Computed values

With PBEsol+D3(BJ), we obtain for Sn6Ge5Si5 [P3m1, trigonal] a calculated HOMO-LUMO energy gap ΔE_HL of 0.000 eV.
Calculations on the Pb_Bi defect in BiAuPdPt [F-43m, cubic] (1 in every 8 substituted) with PET-OMAD-S (machine-learned potential) yield a ΔE_sub of 0.06 eV.